r2SCAN+rVV10 gives a surface Rh atom (bonded to H and 9 Rh, and to As of the adsorbate; 0.1 Å above the adsorbate-free surface's top heavy atom; one of 3 alike) beside reacted AsH3 (split into As (on Rh) and 3 × H (on Rh)) on Rh(111) (clean surface) (surface concentration Γ = 1.01 nm⁻²) (remark: other products may be lower) a Rh–H bond length of 1.81 angstrom, a shortest Rh–Rh bond of 2.69 angstrom, a longest Rh–Rh bond of 2.74 angstrom and a Rh(surface)-As(adsorbate) bond distance of 2.36 angstrom.